{"compound": "Si at the symmetric Σ3 (111)[1-10] tilt GB in body-centered cubic Mo", "system": "substituting for Mo, 1.45 solute atoms per nm²", "method": "r²SCAN", "minimum Si–Mo separation [Å]": 2.43, "net atomic charge of the Si solute from Bader analysis [e]": -0.66, "extra boundary-normal displacement of the grains compared with the clean boundary (positive = expansion) [Å]": -0.08}